crystal; symmetry; case; method; remark; result
barium hexafluorotitanate; R-3m; +2.4% uniaxial strain along [11-20]; DFT-r2SCAN; -; mean atomic volume 14.5 Å3/atom
Fr2KAsH2F4; I4/mmm; -; DFT-HSE06; -; "computed lowest direct bandgap 3.306 eV; orientationally averaged effective hole mass (harmonic average) 0.968 mₑ; Hill-averaged shear modulus G_H 14.44 GPa; Hill-averaged Young's modulus 36.62 GPa; elastic stiffness c11 49.79 GPa; elastic stiffness c12 23.13 GPa"
Sc4BiSb3Te4; I4mm; -; OFR2; -; enthalpy of formation -0.86 eV per atom
MnCo2Pd; P4mm; at 3 GPa; PBEsol+SOC; -; net magnetization 1.84 μB per atom
NbRuNiAl; I-4m2; at 4 GPa; DFT-r2SCAN; -; "density of states within about 0.2 eV of the Fermi energy 0.582 states/eV per atom; mean carrier speed at the Fermi energy 2.474 10⁵ m/s"
tribarium silicate; P-43m; -; evGW0@r2SCAN; -; computed band-gap energy 4.66 eV
Ge7Si3; Imm2; -; vdW-DF3-opt2; -; orientationally averaged effective hole mass (harmonic average) 0.085 mₑ
cubic BaMoO3; -; -; PBEsol+U; -; mean atomic volume 12.9 Å3/atom
HfZrRu2Sb2; P-4m2; -; LAK; -; density of states within about 0.2 eV of the Fermi energy 1.274 states/eV per atom
CdAl4P4Se; R3m; -; DFT-PBEsol; without LO-TO splitting; highest phonon wavenumber at q = 0 (without LO–TO splitting) 449 cm^-1
Mg3Au2In; P4/mmm; -; SG4; -; enthalpy of formation -0.42 eV per atom
MgRh2NiC; P4/mmm; -; DFT-HSE06; -; B_0 216 GPa
SrCaZr2O6; Pmc21; -; DFT-PBEsol; -; mean atomic volume 13.2 Å3/atom
NiCu2Al; P4/mmm; on the lattice of TiCu2Al; DFT-r2SCAN; -; "avg. NN distance r_NN 2.627 Å; mean distance between the nickel site and the 12 closest atoms 2.698 Å"
VFeSb; P63/mmc; -1.5% uniaxial strain along [1-100]; WC; doubtful; "largest on-site spin moment 0.000 μB; spin polarization near E_F 13.64 %"
CaIrSi3; I4mm; -; SevenNet-0 (machine-learned potential); -; enthalpy of formation -0.65 eV per atom
Ti2MoZr6N3; C2/m; -; SOGGA11; -; mean atomic volume 17.0 Å3/atom
NaAl2BiO6; R3; on the lattice of NaTi2BiO6; DFT-r2SCAN; -; computed band-gap energy 0.93 eV
LiHgBiF6; P3; -; DSH; -; computed band-gap energy 6.64 eV
CaGeTe2; R-3m; -; PET-OMat-S (machine-learned potential); without LO-TO splitting; highest phonon wavenumber at q = 0 (without LO–TO splitting) 184 cm^-1
Zn2Mg2SeTe3; R3m; +2% uniaxial strain along [11-20], other dimensions held; GW (G0W0 from r2SCAN); -; computed lowest direct bandgap 2.671 eV
Ta4GeSi7; P4mm; -; rev-vdW-DF2; -; mean atomic volume 14.9 Å3/atom
In3Sb2; P-3m1; -; DFT-r2SCAN; -; enthalpy of formation -0.05 eV per atom
Cu3Te; Pm-3m; -; DFT-PBEsol; -; "density of states within about 0.2 eV of the Fermi energy 0.208 states/eV per atom; mean carrier speed at the Fermi energy 9.521 10⁵ m/s; polarization-averaged intraband plasma energy 6.462 eV; directionally averaged resistivity–mean free path product 13.16 10⁻¹⁶ Ω m²"